First-principles data

Task: estimate the GGA-PBEsol result for LaTa2Ru3 (P4/mmm).
Answer: electronic DOS in a window of about ±0.4 eV centered on the Fermi energy 0.612 states/eV per atom

Q: What does r²SCAN give for a Na-for-Cd substitution in CdO (Fm-3m) (doped with 12.5% sodium)?
A: The electronic DOS in a window of about ±0.4 eV centered on the Fermi energy is 0.546 states/eV per atom.

Q: What does r2SCAN+SOC give for ZrIr2Zn (Fm-3m)?
A: The electronic DOS in a window of about ±0.4 eV centered on the Fermi energy is 0.187 states/eV per atom.

Task: estimate the optB88-vdW result for Ga substituting for Zn in Sr4Zn (Pm-3m) (1 in 8).
Answer: electronic DOS in a window of about ±0.4 eV centered on the Fermi energy 1.260 states/eV per atom

Q: What does HSE12s give for a Se-for-As substitution in ordered ScAs0.5Sb0.5 (P4/mmm) (1 out of 8)?
A: The electronic DOS in a window of about ±0.4 eV centered on the Fermi energy is 0.133 states/eV per atom.

Q: What does r²SCAN give for a neutral O vacancy (next to 2 Cu and 1 Ru) in RuCuO4 (Pnc2) (24-atom cell)?
A: The electronic DOS in a window of about ±0.4 eV centered on the Fermi energy is 0.595 states/eV per atom.

Q: What does HSE06 give for a neutral vacancy on the Ba sublattice (next to 2 Ag and 1 Au) in Ba8AuAg3 (R-3m) (24 atoms per supercell)?
A: The electronic DOS in a window of about ±0.4 eV centered on the Fermi energy is 0.859 states/eV per atom.

Task: estimate the r²SCAN result for a Br-for-O substitution in Zr3O (P6322) (1 out of 6).
Answer: electronic DOS in a window of about ±0.4 eV centered on the Fermi energy 0.651 states/eV per atom

Task: estimate the HSE06 result for a neutral Pd-on-Sn antisite defect in CaPd2Sn (Pmmn) (32 atoms per supercell).
Answer: electronic DOS in a window of about ±0.4 eV centered on the Fermi energy 0.340 states/eV per atom

Task: estimate the r²SCAN result for a neutral vacancy on the La sublattice in Ca2La3Sn3 (P63/mcm) (32 atoms per supercell).
Answer: electronic DOS in a window of about ±0.4 eV centered on the Fermi energy 0.385 states/eV per atom

Q: What does GGA-PBEsol give for a Re-for-In substitution in TiAl3-type Pd3In (I4/mmm) (1 out of 8)?
A: The electronic DOS in a window of about ±0.4 eV centered on the Fermi energy is 0.606 states/eV per atom.

Task: estimate the r²SCAN result for a Cu-for-Ni substitution in Rh2NiAl (Fm-3m) (1 out of 8).
Answer: electronic DOS in a window of about ±0.4 eV centered on the Fermi energy 0.643 states/eV per atom, DOS spin polarization near EF -62.53 %, total spin moment ms of the cell 15.29 μ_B and maximum site-projected spin moment 1.132 μ_B

Task: estimate the GGA-PBEsol result for CaAu6Zn6 (C2/m).
Answer: electronic DOS in a window of about ±0.4 eV centered on the Fermi energy 0.286 states/eV per atom

Q: What does HSE06 give for a neutral native Pd interstitial in Pd8AuSn6 (R-3) (30 atoms per supercell)?
A: The electronic DOS in a window of about ±0.4 eV centered on the Fermi energy is 0.307 states/eV per atom.

Q: What does HSE06 give for Y2Pd5Cu5 (Pmmm)?
A: The electronic DOS in a window of about ±0.4 eV centered on the Fermi energy is 0.255 states/eV per atom.

Q: What does HSE06 give for Sc4RuRh2Sn (R-3m)?
A: The electronic DOS in a window of about ±0.4 eV centered on the Fermi energy is 0.351 states/eV per atom.